[a mean-field microkinetic model on RPBE//rev-vdW-DF2 (worse than guessing on published processes)] thermal Rh ALD on Rh(111) (Rh(hfac)(CO)2/purge/N2H4/purge), doses: 10 Pa for 2 s then 100 Pa for 10 s, with 5 s purges, hfac: hexafluoroacetylacetonate (remark: this model missed its lab check; the model has no sink for the precursor's carbon, so any that stays limits growth; no growth of Rh; that may be false, as this functional puts deposition too far uphill; not yet steady): net growth per cycle (GPC) of Rh at 200 °C = 0.00 atoms/nm²